Simulation summary

We ran AM05 on the (11-20) surface plane of BaZnAl2 [R-3m, rhombohedral] (8.6 Å film) and found that its vacuum work function is 2.75 eV. We ran rev-vdW-DF2 on the (100) surface plane of SrPd2ZnAl [I-4m2, tetragonal] (6.3 Å film) and found that its vacuum work function is 3.85 eV. We ran r²SCAN on the (11-20) surface plane of TaAs (tantalum monoarsenide) [P6_3/mmc, hexagonal] (10.0 Å film) and found that its vacuum work function is 4.42 eV. When a (10-10) film of Ag5Al (about 9 Å thick ({11-20} on the underlying hexagonal axes), with Cu for the outermost Ag) is calculated with vdW-DF-C09, the vacuum work function is 4.51 eV. We ran r2SCAN+SOC on the (100) surface of Ta4Rh5 [I4/mmm] (12.6 Å film) and found that its vacuum work function is 4.28 eV. We ran r2SCAN+SOC on the (100) surface of ScGeTe [P4/nmm] (5.7 Å film) and found that its vacuum work function is 4.32 eV. We ran r2SCAN+D3(BJ) on the (11-20) surface plane of Sc4SnBiN2 [P-6m2, hexagonal] (6.6 Å film) and found that its vacuum work function is 3.36 eV. We ran AM05 on the (0001) surface plane of Mn3N2 (trimanganese dinitride) [R-3c, rhombohedral] (9.1 Å film) (remark: doubtful: the result may owe much to the strain of another method's geometry) and found that its vacuum work function is 4.83 eV. We ran MS1 on the (100) surface plane of MgZr2Sn [I4/mmm, tetragonal] (6.5 Å film) and found that its vacuum work function is 3.67 eV. We ran DFT-LDA on the (110) surface plane of MnCoPtAl [F-43m, cubic] (8.4 Å film) and found that its vacuum work function is 4.88 eV. When a (001) film of Ba3Au2Ge4 (about 9 Å thick (on the ordered crystal's own axes), with Ca for the outermost Ba) is calculated with r²SCAN, the vacuum work function is 3.92 eV. We ran HSE on a (010) film of Hf2Co2Zn (about 10 Å thick (on the ordered crystal's own axes), with Fe for the outermost Co) (remark: doubtful) and found that its vacuum work function is 4.06 eV.